| Compound | Space group | Case | Theory | Remark | Result |
|---|---|---|---|---|---|
| SrCaPb6 | P4/mmm | - | DFT (PBE) | - | alloy formation enthalpy from the Pm-3m parent compounds SrPb3 and CaPb3 0.136 meV per atom |
| W4SeS7 | Cm | neutral S vacancy (site 5 of 7), 24-atom cell, from the pure elements | DFT (PBE) | doubtful: it includes the strain energy of another functional's geometry | defect formation enthalpy ΔHf 2.86 eV |
| rhombohedral HfSiC2 | R3m, no. 160 | - | r2SCAN meta-GGA | doubtful | formation energy from the elements -0.17 eV atom⁻¹ |
| ZnCd | - | (11-20)-cut slab, thickness t ≈ 9 Å | rSCAN | doubtful | N(E) within ~0.2 eV of EF 0.389 states/eV per atom |
| trigonal Sn2SiGe3 | P3m1, no. 156 | neutral native Sn interstitial (Sn_i), 24 atoms/cell | DFT (PBEsol) | - | maximum change in position of a host atom 1.642 Å |
| VN | - | (11-20) film, about 8 Å thick, with Ti for the outermost V | RPBE | - | N(E) within ~0.2 eV of EF 0.428 states/eV per atom; spin polarization near EF 41.15 %; highest spin magnetic moment among all atomic sites 0.824 μ_B |
| (010)-oriented orthorhombic SnCd2O4 surface | - | 10.0 Å slab | DFT (PBEsol) | - | E_surf 0.92 J m⁻² |
| tetragonal Ru2TaTi | P4/mmm, no. 123 | - | DFT-LDA | - | N(E) within ~0.4 eV of EF 1.045 states/eV per atom |